Simulation summary

## diamond-cubic Ge (Fd-3m), Co on Ge's site, at the measured lattice, charge 0, spin 1/2, about C3v symmetry, nucleus: Ge with 4 Ge at 2.44 to 2.45 Å, 4.01 Å from the atom with the most spin, mean of 3 alike
r2SCAN on HSE06 geometries results
remark: may be spin-contaminated; the isotropic part lacks core polarization
isotropic ⁷³Ge hyperfine coupling a: -16.2 MHz
axial ⁷³Ge hyperfine coupling b (A∥ = a + 2b): -1.09 MHz

## α-quartz germanium(IV) oxide (#152), Hᵢ-Y_{Ge} complex, charge +1, spin 1/2, about C1 symmetry, nucleus: Ge with 4 O at 1.72 to 1.79 Å, 1.79 Å from the atom with the most spin
DD-PBE0 on HSE06 geometries results
remark: a lower, rearranged state exists; the isotropic part lacks core polarization
isotropic ⁷³Ge hyperfine coupling a: 25.3 MHz
axial ⁷³Ge hyperfine coupling b (A∥ = a + 2b): 0.55 MHz